Simulation summary

Compound, System, Method, Bader charge on Mo in the ground state [e], Bader charge of Mo with the core hole (hole charge included) [e]
pristine molybdenum (110) substrate, "surface Mo atom (bonded to 10 Mo, and to Hf of the adsorbate; 0.1 Å below the adsorbate-free surface's top heavy atom) beside intact adsorbed Hf(OtBu)4, coverage 0.65 × 10¹⁴ cm⁻²", r2SCAN on r2SCAN+rVV10 geometries, -0.26, -0.72